Simulation summary

| formula | space group | system | method | remark | substitution energy [eV] |
|---|---|---|---|---|---|
| W2S3Te | - | Nb_{W} center (next to 5 S and 1 Te) in a sheet, 1 in 12 | DFT (r2SCAN) | - | -0.94 |
| Ca2CuZn4Si3 | C222 | Sn substituting for Si (4-fold site), 1 in 9 | PET-OMat-S (machine-learned potential) | - | -0.07 |
| YScIn2N4 | No. 11 | Zr_{Y} center, 1 in 4 | PET-OMat-S+D3(BJ) (machine-learned potential) | - | 0.19 |
| Y9In3N2 | No. 164 | Cl_{N} center, 1 in 4 | BEEF-vdW | doubtful: it includes the strain energy of another functional's geometry | 1.82 |
| Sc2BiS | No. 166 | Se_{S} center, 1 in 7 | DFT (PBEsol) | - | 0.58 |
| La5Co2Te | No. 69 | Se_{Te} center, 1 in 4 | PET-MAD-S 1.6 (machine-learned potential) | - | -0.39 |
| Sn8Si7C | No. 8 | In_{Sn} center (site 2 of 8), 1 in 24 | DFT (r2SCAN) | doubtful: it includes the strain energy of another functional's geometry | 0.23 |
| Mn3Co8Si5 | No. 221 | Ni_{Mn} center, 1 in 6 | DFT (PBEsol) | - | 0.49 |
| CoBiAsO5 | No. 2 | Sb_{Bi} center, 1 in 4 | hybrid DFT (HSE06) | - | -0.09 |
| L12 AuCu3 | No. 221 | Co_{Au} center, 1 in 8 | GAM | doubtful: it includes the strain energy of another functional's geometry | 0.83 |
| MnFeCo2Ni4 | No. 123 | Pt_{Co} center (next to 4 Mn and 8 Ni), 1 in 8 | DFT (PBEsol) | - | -0.58 |
| Pb2TiSnO6 | No. 146 | Bi_{Pb} center (site 2 of 2), 1 in 8 | SOGGA11 | doubtful: it includes the strain energy of another functional's geometry | 1.75 |